Simulation summary

ordered Hg0.4Zn0.6S [R3m, No. 160] / PET-OMAD-S (machine-learned potential) (remark: without LO-TO splitting) / top optical phonon 335 cm⁻¹
TiNbW2Al12 [Pmmm, No. 47] / PET-OMAD-S (machine-learned potential) (remark: without LO-TO splitting) / top optical phonon 373 cm⁻¹
CsLi2Cl3 [P-4m2] / DFT (LDA) (remark: without LO-TO splitting) / top optical phonon 413 cm⁻¹
MgBi2O6 [P-31m, No. 162] / MACE-MPA-0 (machine-learned potential) (remark: without LO-TO splitting) / top optical phonon 533 cm⁻¹